Q: What does G₀W₀@r2SCAN + r2SCAN relaxation energies give for W_{Y} in cubic Y2O3 in Ia-3 (lattice site of multiplicity 8 and Wyckoff letter a, bonded to 6 O, bond lengths averaging 2.28 Å) (remark: spin-orbit coupling matters here, and is left out; less sure for a partly filled d or f shell; the host's gap may be too narrow; not converged with the cell's size; not checked against measurements)?
A: The (2+/3+) CTL above the VBM is 2.93 eV.

Task: estimate the r2SCAN+rVV10 on r2SCAN geometries result for an extra Al atom in hydrogenated amorphous silicon carbonitride (SiCN:H) with 39% H (mean over cells' lowest sites) (remark: not checked against measurements; the glass is a bond-switching model; inside a band).
Answer: (+/3+) CTL above the VBM -0.28 eV

Task: estimate the r2SCAN+rVV10 on r2SCAN geometries result for interstitial Ni in a-SiN:H with 20 at.% H (average of the lowest-energy sites of the cells) (remark: not checked against measurements; the glass is a bond-switching model).
Answer: (0/+) CTL above the VBM 1.69 eV

Q: What does r2SCAN with HSE06 band edges give for Mo_{i} in YAG (Al5Y3O12) in Ia-3d (remark: a lower state may be missing; less sure for a partly filled d or f shell; an unsure finite-size correction; the carriers may be the host's own; a charge may not be stable; the host's gap may be too narrow)?
A: The (5+/6+) CTL above the VBM is 0.68 eV and the (5+/6+) CTL below the CBM is 5.57 eV.

Q: What does G₀W₀@r2SCAN + r2SCAN relaxation energies give for Cu_{i} in monoclinic Ga2O3 (remark: a lower state may be missing; less sure for a partly filled d or f shell; the host's gap may be too narrow; not converged with the cell's size; not checked against measurements)?
A: The (+/2+) CTL above the VBM is 1.53 eV.

Task: estimate the HSE06 hybrid DFT result for Al on Sn's site in free-standing monolayer 1T-SnSe2 (remark: such values missed their lab check).
Answer: (-/+) CTL above the VBM 0.70 eV, (-/+) CTL below the CBM 0.82 eV and vacuum-referenced (+1/-1) charge transition level -5.88 eV

Q: What does DD-r2SCAN give for Ir on Al's site in α-Al2O3 in R-3c (net spin 3 μB at charge +3 and 2 μB at charge +2)?
A: The (2+/3+) CTL above the VBM is 0.97 eV and the (2+/3+) CTL below the CBM is 9.17 eV.

Task: estimate the r2SCAN+rVV10+SOC result for an adatom of S on free-standing monolayer 1T-ZrS2 (remark: such values missed their lab check).
Answer: (0/2+) CTL above the VBM -0.04 eV, (0/2+) CTL below the CBM 1.54 eV, vacuum-referenced (+2/0) charge transition level -6.80 eV, (2-/0) CTL above the VBM 1.57 eV, (2-/0) CTL below the CBM -0.08 eV and vacuum-referenced (0/-2) charge transition level -5.19 eV

Q: What does HSE06 hybrid DFT give for substitutional defect Fe_W in an unsupported 2H-WSe2 sheet one monolayer thick (remark: a charge is only barely stable; such values missed their lab check)?
A: The (0/+) CTL above the VBM is 0.02 eV, the (0/+) CTL below the CBM is 2.06 eV and the vacuum-referenced (+1/0) charge transition level is -5.45 eV.

Task: estimate the HSE06 hybrid DFT result for interstitial O in alpha-Si3N4 in P31c (remark: a lower state may be missing; the host's gap may be too narrow; this method missed its lab check).
Answer: (0/+) CTL above the VBM 0.90 eV, (0/+) CTL below the CBM 5.23 eV, (2-/0) CTL above the VBM 2.57 eV and (2-/0) CTL below the CBM 3.56 eV

Task: estimate the r2SCAN with HSE06 band edges result for P on O's site in cubic Sc2O3 in Ia-3 (remark: an unsure finite-size correction; the host's gap may be too narrow; this method missed its lab check).
Answer: (3+/5+) CTL above the VBM 2.39 eV and (3+/5+) CTL below the CBM 3.30 eV

Task: estimate the DD-RSH-CAM result for W_{i} in cubic ZnTe (remark: a lower state may be missing; spin-orbit coupling matters here, and is left out; less sure for a partly filled d or f shell; this method missed its lab check).
Answer: (2-/0) CTL above the VBM 2.45 eV and (2-/0) CTL below the CBM 0.36 eV

Task: estimate the r2SCAN meta-GGA result for Ru_{i} in monoclinic HfO2 (N↑ − N↓ equivalent to 2 μB at q = +2 and 1 μB at q = +1) (remark: the spin is unsure; this method missed its lab check).
Answer: (+/2+) CTL above the VBM 1.99 eV and (+/2+) CTL below the CBM 2.60 eV

Q: What does HSE06 hybrid DFT give for As on Si's site next to interstitial C in diamond cubic Si in Fd-3m (in its lowest form at each charge)?
A: The (0/+) CTL above the VBM is 0.68 eV, the pressure coefficient of the (+1/0) charge transition level with respect to the valence band edge is -9 meV/GPa and the pressure coefficient of the (+1/0) transition level relative to the conduction band, as depth below the CBM is -9 meV/GPa.

Task: estimate the dielectric-dependent range-separated hybrid r2SCAN result for Nb on W's site in free-standing monolayer 2H-WTe2 (remark: depends on the cell's size; such values missed their lab check).
Answer: (-/0) CTL above the VBM 0.66 eV, (-/0) CTL below the CBM 1.24 eV and vacuum-referenced (0/-1) charge transition level -4.54 eV

Q: What does r2SCAN+rVV10+SOC give for H-for-Se substitution in a freestanding 1T-phase HfSe2 monolayer (remark: a shallow level, mostly set by the cell's size; depends on the cell's size; such values missed their lab check)?
A: The (0/+) CTL above the VBM is 0.59 eV, the (0/+) CTL below the CBM is 0.19 eV and the vacuum-referenced (+1/0) charge transition level is -5.12 eV.

Task: estimate the r2SCAN with HSE06 band edges result for N_{O} in tetragonal ZrO2 (remark: an unsure finite-size correction; the host's gap may be too narrow; this method missed its lab check).
Answer: (4+/5+) CTL above the VBM 1.39 eV and (4+/5+) CTL below the CBM 4.32 eV

Task: estimate the r2SCAN+rVV10 with HSE06 band edges result for F_{i} in zincblende AlSb (remark: a lower state may be missing; spin-orbit coupling matters here, and is left out).
Answer: (-/+) CTL above the VBM 0.27 eV and (-/+) CTL below the CBM 1.49 eV

Q: What does HISS give for Nb_{Si} in α-quartz SiO2 (N↑ − N↓ equivalent to 0 μB at q = +1 and 1 μB at q = 0) (remark: this method missed its lab check)?
A: The (0/+) CTL above the VBM is 5.24 eV and the (0/+) CTL below the CBM is 3.73 eV.

Task: estimate the r2SCAN meta-GGA result for a vacancy of C next to interstitial H in C in Fd-3m (in its lowest form at each charge).
Answer: (-/0) CTL above the VBM 1.90 eV, pressure coefficient of the (0/-1) charge transition level with respect to the valence band edge -2 meV/GPa and pressure coefficient of the (0/-1) transition level relative to the conduction band, as depth below the CBM 7 meV/GPa

Q: What does HSE06 hybrid DFT give for Gd_{Ti} in rutile TiO2 (remark: the host's gap is unsure; not checked against measurements; 4f levels left out)?
A: The (-/+) CTL above the VBM is 0.78 eV and the (-/+) CTL below the CBM is 2.63 eV.

Task: estimate the r2SCAN meta-GGA result for Si_{Al}-C_{N} in wurtzite AlN (ground-state configuration in each charge state) (remark: not checked against measurements).
Answer: (0/+) CTL above the VBM 0.50 eV, pressure coefficient of the (+1/0) charge transition level with respect to the valence band edge -2 meV/GPa and pressure coefficient of the (+1/0) transition level relative to the conduction band, as depth below the CBM 44 meV/GPa

Q: What does HSE06 hybrid DFT give for As on Te's site in free-standing monolayer 2H-MoTe2 (remark: such values missed their lab check)?
A: The (0/+) CTL above the VBM is -0.07 eV, the (0/+) CTL below the CBM is 1.64 eV, the vacuum-referenced (+1/0) charge transition level is -5.28 eV, the (-/0) CTL above the VBM is 0.46 eV, the (-/0) CTL below the CBM is 1.11 eV and the vacuum-referenced (0/-1) charge transition level is -4.75 eV.

Task: estimate the r2SCAN meta-GGA result for amorphous indium gallium zinc oxide (In:Ga:Zn = 1:2:1 in atomic ratio) with interstitial oxygen (at a site where it rests at charge 0 as a peroxide ion, with O bonded to In at 2.11 Å, Zn at 2.11 Å, and O bonded to Ga at 1.85 Å, In at 2.32 Å) (remark: a learned potential made the glass; not checked against measurements, and a related check on crystals missed; one site in one model).
Answer: (2-/0) CTL above the VBM 0.62 eV